Formula & System & Method & Remark & Quadrupole coupling C_Q of ⁶⁷Zn [MHz] & Field-gradient asymmetry η \\
\hline
amorphous InGaZnO4 (cooled at 270 K/ps) & Zn atom (with a share of the trapped electrons; neighbours O at 1.89, 1.94 and 2.07 Å; nearest metal In at 2.50 Å; 3.5 Å from the defect) at interstitial H (charge -1; as a hydroxyl; nearest metals Ga at 2.5 Å, Zn at 2.6 Å, Ga at 2.6 Å, In at 2.8 Å and Ga at 3.0 Å) & r²SCAN & such values missed their lab check; a learned potential made the glass; metals trap two of the electrons, and in HSE06 such forms are almost never as stable as charge +1; includes a lasting rearrangement of the glass & 21.9 & 0.21 \\